Nb₂V₅Mo₄ (P-1); r2SCAN meta-GGA; reflectance at 450 nm: 56 %; reflectance at 550 nm: 60 %; reflectance at 633 nm: 61 %; reflectance at 650 nm: 62 %
Cs2FeO4 (Pnma); r2SCAN+U; rigidity modulus: 12.4 GPa; Young's modulus: 32.0 GPa; negative ratio of transverse to axial strain: 0.30; ρ_calc: 4.36 g cm⁻³; bulk modulus: 26.0 GPa; elastic anisotropy (universal index): 0.00
AgIn₂Ga₂ (Ibam); r2SCAN meta-GGA; ρ × λ (worst axis): 15.5 ×10⁻¹⁶ Ω m²
Rh₂ZnSn (P4/mmm); r2SCAN meta-GGA; perceptual lightness L*: 74; a*: 5; CIE b*: -1; chroma C*: 5